compound & symmetry & functional & remark & result & experimental value \\
\hline
ZnTi$_2$O$_2$(PO$_4$)$_2$ & Fdd2 & r2SCAN meta-GGA & - & maximum phonon frequency 1225 cm⁻¹; maximum ω$_{LO}$(Γ) 1225 cm⁻¹; average phonon frequency 467 cm⁻¹; first-moment Debye temperature 897 K; widest phononic band gap 42 cm⁻¹; zero-point energy 86.9 meV atom⁻¹ & - \\
CaSnS$_3$ & R$\bar{3}$ & r2SCAN meta-GGA & - & maximum phonon frequency 347 cm⁻¹; maximum ω$_{LO}$(Γ) 347 cm⁻¹; average phonon frequency 198 cm⁻¹; first-moment Debye temperature 381 K; widest phononic band gap 0 cm⁻¹; zero-point energy 36.9 meV atom⁻¹ & - \\
CaMnSb$_2$ & P4/nmm & r2SCAN+rVV10 & has imaginary modes; may be too low, without LO-TO splitting & maximum phonon frequency 219 cm⁻¹ & - \\
K$_3$TaS$_4$ & Pnma & r2SCAN+rVV10 & - & maximum phonon frequency 455 cm⁻¹; maximum ω$_{LO}$(Γ) 455 cm⁻¹; average phonon frequency 168 cm⁻¹; first-moment Debye temperature 323 K; widest phononic band gap 214 cm⁻¹; zero-point energy 31.3 meV atom⁻¹ & - \\
Ba$_3$Cu$_2$Sc$_2$O$_5$S$_2$ & I4/mmm & r2SCAN meta-GGA & - & maximum phonon frequency 770 cm⁻¹; maximum ω$_{LO}$(Γ) 770 cm⁻¹; average phonon frequency 234 cm⁻¹; first-moment Debye temperature 450 K; widest phononic band gap 41 cm⁻¹; zero-point energy 43.6 meV atom⁻¹ & - \\
KH$_3$F$_4$ & R$\bar{3}$c & r2SCAN meta-GGA & - & maximum phonon frequency 3193 cm⁻¹; average phonon frequency 714 cm⁻¹; first-moment Debye temperature 1370 K; widest phononic band gap 1752 cm⁻¹; zero-point energy 132.8 meV atom⁻¹; heat capacity per unit mass at constant volume and 298 K 1.07 J g⁻¹ K⁻¹ & - \\
Cr$_2$TiTe$_4$ & C2/m & r2SCAN+rVV10 & may be too low, without LO-TO splitting & maximum phonon frequency 243 cm⁻¹ & - \\
Cs(O$_2$)$_4$ & C2/m & r2SCAN meta-GGA & may be too low, without LO-TO splitting & maximum phonon frequency 1514 cm⁻¹ & - \\
YSiSe$_3$ & P2$_1$/c & r2SCAN meta-GGA & has imaginary modes & maximum phonon frequency 560 cm⁻¹ & - \\
3C-silicon carbide & F$\bar{4}$3m & r2SCAN meta-GGA & - & maximum phonon frequency 979 cm⁻¹; maximum ω$_{LO}$(Γ) 979 cm⁻¹; average phonon frequency 603 cm⁻¹; first-moment Debye temperature 1156 K; widest phononic band gap 101 cm⁻¹; zero-point energy 112.1 meV atom⁻¹ & zone-centre LO phonon = 971 cm⁻¹ (3C, single crystal, 298 K, Raman), Debye temperature = 1200 K (3C, 300 K) \\
AgSi$_2$BO$_6$ & C2/c & r2SCAN meta-GGA & - & maximum phonon frequency 1228 cm⁻¹; maximum ω$_{LO}$(Γ) 1228 cm⁻¹; average phonon frequency 537 cm⁻¹; first-moment Debye temperature 1031 K; widest phononic band gap 27 cm⁻¹; zero-point energy 99.9 meV atom⁻¹ & - \\
Sr$_2$CoN$_2$ & I4/mmm & r2SCAN meta-GGA & - & maximum phonon frequency 797 cm⁻¹; maximum ω$_{LO}$(Γ) 797 cm⁻¹; average phonon frequency 254 cm⁻¹; first-moment Debye temperature 487 K; widest phononic band gap 340 cm⁻¹; zero-point energy 47.2 meV atom⁻¹ & - \\